DFT results

Formula & Space group & Case & Method & Remark & Energy per atom referenced to the I4mm atomic arrangement [meV atom⁻¹] \\
\hline
CuLaSrO₄ & Cmmm & - & GGA-PBEsol & - & -0.379 \\
Ca₄PSbO & Amm2 & Amm2-ordered, unlike-pair fraction 67% & PBEsol+D3(BJ) & doubtful: it includes the strain energy of another functional's geometry & 5.351 \\
Pb2ZrSnO6 & P4mm & P4mm order with 33% unlike pairs & r²SCAN & - & 11.40 \\
AuLi₂KO₂ & Imm2 & - & vdW-DF-C09 & - & 284.4 \\
SnHfPb₂O₆ & P4mm & P4mm-ordered, unlike-pair fraction 67% & MACE-MPA-0 (machine-learned potential) & - & 5.010 \\
SrYCoO4 & Cmmm & Amm2 order with 67% unlike pairs & PET-OMat-S (machine-learned potential) & - & 8.944 \\
In₂Sc₂YN₅ & Amm2 & - & HSE & doubtful: it includes the strain energy of another functional's geometry & -0.002 \\
In₄SbBi₃ & Pmma & Pmma-ordered, unlike-pair fraction 50% & PET-OMAD-S (machine-learned potential) & - & -0.288 \\